DFT results

tetragonal NiCo2Fe5 [P4_2/mmc] / r2SCAN / net magnetic moment μ 2.32 Bohr magnetons per atom
Ti2VSSe5 [P3m1] / TM / net magnetic moment μ 0.12 Bohr magnetons per atom
Y2Mn3OsSi4 [P-4m2] / HISS / net magnetic moment μ 1.16 Bohr magnetons per atom
manganese aluminium boride MAB phase, +2.4% biaxial strain in (100), no Poisson relaxation / optPBE-vdW / net magnetic moment μ 0.18 Bohr magnetons per atom
cubic Ni7Mn [Im-3m] / PBEsol / net magnetic moment μ 0.89 Bohr magnetons per atom
rhombohedral FeSrSb2O6 [R3], cell parameters taken from CaFeSb2O6 / PBEsol+SOC / net magnetic moment μ 0.40 Bohr magnetons per atom
Ru2FeAl [Fm-3m], spins up-up-down-down / r2SCAN / net magnetic moment μ 0.00 Bohr magnetons per atom
monoclinic H4MnO2Cl2 [C2/m], uniaxial strain ε = +1.5% along [001] / r2SCAN (remark: not the ground state) / net magnetic moment μ 0.56 Bohr magnetons per atom